Computed values

## AuInS2 (space group P4_2/m)
DFT (r2SCAN) results
remark: doubtful: it relaxed to a cell whose proportions differ from the given one's by over 8%
directionally averaged hole effective mass (harmonic mean): 1.155 m0

## AuH (space group P63mc)
DFT (PBEsol) results
electronic DOS in a window of about ±0.2 eV centered on the Fermi energy: 0.118 states/eV per atom

## MgZn7O8 (space group Cm)
vdW-DF-C09 results
directionally averaged hole effective mass (harmonic mean): 0.596 m0

## NiGaSe2 (space group Fdd2)
MACE-MPA-0 (machine-learned potential) results
volume: 21.2 Å3/atom

## Pb2NiO3F (space group P4/nmm)
PBEsol+DMFT results
largest local d moment surviving at long times in the paramagnet: 0.800 μ_B
instantaneous d-shell moment (maximum over sites): 1.441 μ_B
quasiparticle mass enhancement 1/Z: 2.650

## MnFe2PtPd2 (space group P2/m)
AM05 results
remark: not the ground state
electronic DOS in a window of about ±0.2 eV centered on the Fermi energy: 0.687 states/eV per atom
spin polarization ratio near the Fermi energy: -46.44 %
highest spin magnetic moment among all atomic sites: 3.510 μ_B

## C6H6IP (space group P2_1/m), uniaxial [010] strain of -1.6%
r²SCAN+D3(BJ) results
volume: 13.2 Å3/atom

## MgGeP2 (space group I-42d), +2% biaxial strain in the (001) plane
DFT (r2SCAN) results
electron effective mass: 0.36 m0

## ordered InP0.375Sb0.625 (space group P3m1)
PET-OMAD-S (machine-learned potential) results
min. optical phonon freq. at Γ (imag. as negative): 18.96 cm^-1

## TlYbBr3 (space group Pm-3m)
DFT (r2SCAN) results
compression modulus: 27 GPa

## Cs2NaVClF5 (space group I4mm), spin-paired calculation
DFT (r2SCAN) results
theoretical band gap E_g: 0.00 eV

## C8H6N2O2S4 (space group P-1)
HSEsol results
electron effective mass: 1.04 m0

## NbMnGaC (space group P-6m2)
DFT (PBEsol) results
electronic DOS in a window of about ±0.2 eV centered on the Fermi energy: 0.661 states/eV per atom
spin polarization ratio near the Fermi energy: -3.14 %
highest spin magnetic moment among all atomic sites: 0.887 μ_B

## Mg7MnO8 (space group P4/mmm), +1% uniaxial strain along [110], other dimensions held
DFT (PBEsol) results
highest spin magnetic moment among all atomic sites: 4.373 μ_B
elastic strain energy: 0.824 meV atom⁻¹
uniaxial stress (tension positive): 3.163 GPa

## Ge3Si4 (space group C2/m), in the unit cell of Pt3Si4
hybrid DFT (HSE06) results
theoretical band gap E_g: 0.00 eV

## LaLuAl2O6 (space group P-3m1), at a pressure of 10 GPa
HSE06+BSE results
BSE refractive index at 589 nm: 2.002

## VMo2TaSe8 (space group P3m1)
r²SCAN+rVV10 results
total magnetic moment per atom: 0.14 μB/atom

## ordered ZnS0.5Se0.5 (space group Pmmn)
DFT (r2SCAN) results
remark: doubtful
electronic DOS in a window of about ±0.2 eV centered on the Fermi energy: 0.140 states/eV per atom

## PdCoSn (space group P4/nmm)
MACE-MPA-0 (machine-learned potential) results
volume: 16.3 Å3/atom

## FeV2TeS5 (space group Cm), in the unit cell of FeNb2TeS5
r²SCAN+rVV10 results
remark: doubtful
theoretical band gap E_g: 0.00 eV

## TlAsP2Se6 (space group P2_1), in the unit cell of TlAsP2S6
hybrid DFT (HSE06) results
theoretical lowest direct band-gap energy E_dir: 1.441 eV

## C8H6BrN3O2 (space group P-1), at 1 GPa
r²SCAN+D3(BJ) results
theoretical band gap E_g: 2.89 eV

## Au6NiBi (space group P4/mmm)
hybrid DFT (HSE06) results
stiffness matrix element C33: 133.7 GPa
stiffness matrix element C44: 16.20 GPa
VRH Poisson's ratio: 0.443
polycrystalline longitudinal sound velocity: 2.926 km s⁻¹
transverse acoustic velocity v_T in polycrystalline form: 0.940 km s⁻¹
Debye temperature from elastic constants: 121.2 K

## FeNi4PdSb (space group P4/mmm)
optPBE-vdW results
total magnetic moment per atom: 0.00 μB/atom

## Ni2Si (space group Pnma), +1% uniaxial strain along [010]
r²SCAN+rVV10 results
theoretical band gap E_g: 0.00 eV
expt.: unstrained Ni2Si (Pnma): band gap = 0 eV (metallic, no gap)

## TaNb3W2Mo6 (space group Immm), at a pressure of 3 GPa
DFT (r2SCAN) results
electronic DOS in a window of about ±0.4 eV centered on the Fermi energy: 0.484 states/eV per atom

## ordered Hg0.5Zn0.5Se (space group Cm), uniaxial [11-20] strain of +1.5%
Stillinger-Weber (force field) results
elastic strain energy: 1.256 meV atom⁻¹
uniaxial stress (tension positive): 1.108 GPa

## TiMoCN (space group R3m)
PET-OMAD-S (machine-learned potential) results
compression modulus: 286 GPa

## SrCrF6 (space group R-3m)
LDA+SOC results
total magnetic moment per atom: 0.25 μB/atom

## Pb4Cd2TeSSe4 (space group C2), (100) plane strained biaxially by +1.6%
hybrid DFT (HSE06) results
cell length a: 7.402 Å
b: 12.99 Å
c lattice constant: 7.573 Å
theoretical density: 7.471 g/cm³
avg. NN distance r_NN: 2.861 Å
minimum first-shell distance around Se: 2.754 Å

## In5AlN3P3 (space group P3m1)
MS-B86bl results
remark: doubtful: it includes the strain energy of another functional's geometry
ΔE_f: 0.02 eV/atom

## ordered Ta0.625Nb0.375 (space group P4/mmm)
DFT (PBEsol) results
electronic DOS in a window of about ±0.2 eV centered on the Fermi energy: 1.433 states/eV per atom